Q: What does scalar-relativistic r2SCAN give for the isolated neutral S–Ga diatomic system (lowest-energy electronic state found)?
A: The highest occupied molecular orbital energy at a separation of 0.5 Å is -2.21 eV, the highest occupied molecular orbital energy at a separation of 0.6 Å is -1.37 eV, the highest occupied molecular orbital energy at a separation of 0.7 Å is -2.41 eV, the highest occupied molecular orbital energy at a separation of 0.8 Å is -3.09 eV, the highest occupied molecular orbital energy at a separation of 0.9 Å is -3.56 eV and the highest occupied molecular orbital energy at a separation of 1 Å is -3.94 eV.